Calculated properties

hexagonal LuCdAl (space group P6₃mc, no. 186), spin polarization neglected | r2SCAN | ΔHf -0.38 eV/atom
TiTa2Os4IrB2 (space group P4/mbm) | PBE | ΔHf -0.51 eV/atom
trigonal LiCaFeF₆ (space group P312, no. 149) | r2SCAN | ΔHf -3.29 eV/atom
tetragonal BaLaCuO₄ (space group I4mm, no. 107) | r2SCAN | ΔHf -2.43 eV/atom
orthorhombic Cs₂Ag₂TiTe₄ (space group C222, no. 21) | r2SCAN+rVV10 | ΔHf -0.87 eV/atom
monoclinic NiVO₃ (space group Cc, no. 9) | r2SCAN+U | ΔHf -1.94 eV/atom
CeNi2Sb2 (space group P4/nmm) | PBE | ΔHf -0.62 eV/atom
DyAs (space group Fm-3m) | PBE | ΔHf -1.54 eV/atom [measured: formation enthalpy -78.1 kcal/mol (NaCl structure)]